First-principles data

tetragonal Mn1 Rh4 Sb3 Sr2 (space group P4̄m2) / DFT-r2SCAN / number of electrons in occupied 3d states per Mn atom 5.5 / mean energy of the filled manganese 3d states measured from the Fermi level -3.10 eV / number of electrons in occupied 4d states per Rh atom 8.6 / mean energy of the filled rhodium 4d states measured from the Fermi level -2.54 eV / number of electrons in occupied 5s states per Sb atom 1.6 / mean energy of the filled antimony 5s states measured from the Fermi level -10.21 eV